Calculated properties

We ran PBE+D3(BJ) on a sheet of HfSe2 (two layers, turned 180°, Se over Hf) and found that its binding energy of the two layers is 0.389 J/m².
We ran r2SCAN+D3(BJ) on a 2D sheet of SnSSe (2L, parallel, top-layer Se over bottom-layer Sn) and found that its binding energy of the two layers is 0.259 J/m².
We ran MACE-MPA-0+D3(BJ) (machine-learned potential) on a 2D sheet of ordered In0.5Ga0.5S (two monolayers stacked with a 180° twist, sulfur above indium) and found that its binding energy of the two layers is 0.344 J/m².
We ran PET-OMAD-S+D3(BJ) (machine-learned potential) on a 2D sheet of CdI2 (2L, parallel orientation, I eclipsing I) and found that its binding energy of the two layers is 0.235 J/m².
We ran PBE+D3(BJ) on a 2D sheet of InS (bilayer, 180° twist, S above a hollow site) and found that its binding energy of the two layers is 0.285 J/m².
We ran LDA on a 2D sheet of CdCl2 (bilayer, 180° twist, Cl on top of Cl) and found that its binding energy of the two layers is 0.052 J/m².
We ran SevenNet-l3i5+D3(BJ) (machine-learned potential) on a 2D sheet of MoSeTe (2L, parallel, top-layer Se over bottom-layer Te) and found that its binding energy of the two layers is 0.456 J/m².
We ran LDA on a 2D sheet of WSSe (two monolayers stacked with a 180° twist, sulfur above selenium) and found that its binding energy of the two layers is 0.087 J/m².
We ran PET-OMAD-S+D3(BJ) (machine-learned potential) on a sheet of SiSSe (two layers, parallel, Se over Se) and found that its binding energy of the two layers is 0.512 J/m².
We ran rev-vdW-DF2 on a 2D sheet of WS2 (bilayer, 180° twist, S on top of S) and found that its binding energy of the two layers is 0.239 J/m².
When a 2D sheet of Bi2Te3 (bilayer, parallel stacking, Te above subsurface Te) is calculated with LDA, the binding energy of the two layers is 0.300 J/m².
We ran LDA on a 2D sheet of InTe (2L, parallel, top-layer Te over bottom-layer In) and found that its binding energy of the two layers is 0.175 J/m².